| Formula | System | Method | Remark | log10 of the backward rate constant in site⁻¹ s⁻¹ at 300 °C and unit coverages |
|---|---|---|---|---|
| reaction Ru(cymene)(chd)* → Ru(cyclo[C(CH(CH3)2)CHCHC(CH2)CHCH])(chd)* + H* on Ru(0001) | chd: 1,3-cyclohexadiene, cymene: p-cymene | harmonic transition-state theory on optB88-vdW//rev-vdW-DF2 | the same calculation in rev-vdW-DF2 missed its lab check on barriers; an adsorbate's ring lies on the surface, and has nearly left its metal | -13.3 |
| reaction HfCp2(NH)* → HfCp2* + NH* on Hf/N-terminated HfN(100) | - | harmonic transition-state theory on optB88-vdW//rev-vdW-DF2 | the same calculation in rev-vdW-DF2 missed its lab check on barriers; the barrier may be far too high, as the path may not begin at the reactant's lowest pose | 7.4 |